Experiment gives the (110) surface of InP (F-43m) a surface energy of 0.86 J/m² (single crystal, (110) face, indentation bend fracture). When the (110) facet of cubic indium phosphide (space group F-43m) (film thickness 6.2 Å) is calculated with DFT (PBE) (remark: doubtful: it includes the strain energy of another functional's geometry), the surface energy γ is 0.63 J/m². We ran DFT-LDA on the (100) surface of MgSc2Ga2 (space group P4/mbm) (3.6 Å film) (remark: doubtful: it includes the strain energy of another functional's geometry) and found that its surface energy γ is 1.55 J/m².